Calculations on a Ti substitutional on Sc in Sc3RuGa3Ge2 [P31m] (1 of 9 replaced) with optB88-vdW (remark: doubtful: it includes the strain energy of another functional's geometry) yield a substitution energy of 1.0 eV.
With LDA, we obtain for a neutral C vacancy (site 1 of 2) in Ti6TaSiC4 [P-6m2] (48 atoms/cell) an electronic density of states near the Fermi level (within about 0.4 eV) of 0.518 states/eV per atom.
With vdW-DF2, we obtain for the (100) surface plane of Pd2CuAl [I4/mmm] (12.0 Å slab) (remark: doubtful: it includes the strain energy of another functional's geometry) a surface energy σ of 1.1 J/m^2.
Calculations on ScAlTa2O8 [Cmmm] with HSE06 yield a formation energy of -3.1 eV/atom.
With OFR2, we obtain for a neutral Te-on-Ta antisite defect (next to 6 Se) in ordered TaWSe3.5Te0.5 [Pm] (24 atoms/cell) an electronic density of states near the Fermi level (within about 0.4 eV) of 0.428 states/eV per atom.
Calculations on a 2D form of NbCr2Se6 [C2/m] (2-layer) with HISS yield a maximum local spin moment of 3.114 μ_B.
With r2SCAN+rVV10, we obtain for a Li substitutional on Cu in Au3Cu2 [I4/mmm] (1 of 10 replaced) (remark: doubtful: it includes the strain energy of another functional's geometry) a substitution energy of -1.0 eV.
Calculations on a neutral C interstitial defect in ScTaFe4 [F-43m] (24 atoms/cell) with GGA-PBEsol yield an electronic density of states near the Fermi level (within about 0.4 eV) of 0.990 states/eV per atom, a spin polarisation near the Fermi level of -8.85 %, a net spin magnetic moment per cell of 20.76 μ_B and a maximum local spin moment of 1.717 μ_B.
Calculations on a 2D form of ordered ZrS0.5Se1.5 with SOGGA yield a conduction band minimum below the vacuum level of 5.1 eV.
With HLE17, we obtain for the (100) surface plane of Ag2TeI4 [I4/m] (8.0 Å slab) a conduction band minimum below the vacuum level of 6.0 eV.
Calculations on Ca2MgHg3O6 [C2/m] with GGA-PBEsol (remark: doubtful) yield a conduction-band effective mass of 0.54 m0.
With HSE06, we obtain for a K substitutional on Na (site 1 of 2) in Na2SrSnCl6 [R3] (1 of 8 replaced) (remark: doubtful: it includes the strain energy of another functional's geometry) a substitution energy of -0.2 eV.
Calculations on W2IrRh [P4/mmm] with GGA-PBEsol yield a B_0 of 342 GPa.
Calculations on Nb2WAlC2 [P63mc] with HSE12s yield an electronic density of states near the Fermi level (within about 0.4 eV) of 0.343 states/eV per atom.
Calculations on the (001) surface plane of RuIrCu [P4/nmm] (10.8 Å slab) with GGA-PBEsol yield a vacuum work function of 5.3 eV.
Calculations on Pd4Cu3Ga2 [P-3m1] with HISS yield a calculated energy band gap of 0.0 eV.
Calculations on Ti2NiAs [P21/m] with PBEsol+DMFT yield a largest persistent d-electron local moment in the paramagnet of 0.194 μ_B, a maximum equal-time d-shell moment of 1.651 μ_B and a mass enhancement m*/m of 1.239.
With r²SCAN, we obtain for the (100) surface plane of Fe2CoPt [I-4m2] (7.2 Å slab) a surface energy σ of 2.3 J/m^2.
Calculations on CaPt2AlSi [P4/nmm] with r²SCAN yield an electronic density of states near the Fermi level (within about 0.4 eV) of 0.513 states/eV per atom.
With MACE-MPA-0 (machine-learned potential), we obtain for VCr3Fe5 [Imm2] a B_0 of 169 GPa.
With r²SCAN, we obtain for Hf3TaNi2 [Fmm2] an electronic density of states near the Fermi level (within about 0.4 eV) of 0.938 states/eV per atom.
With HSE06, we obtain for ordered Mg0.5Hg0.5S [I-42d] a calculated widest band gap in the vicinity of the Fermi level of 2.260 eV and a calculated energy of the lowest unoccupied state relative to the highest occupied state of 2.260 eV.
Calculations on the (001) surface of Y3Sc2 [C2/c] (4.1 Å film) with r²SCAN yield a surface energy σ of 1.2 J/m^2.
With HSE06, we obtain for Co5GaC2 [Immm] (remark: not the ground state) an electronic density of states near the Fermi level (within about 0.4 eV) of 0.216 states/eV per atom, a spin polarisation near the Fermi level of 51.04 % and a maximum local spin moment of 2.137 μ_B.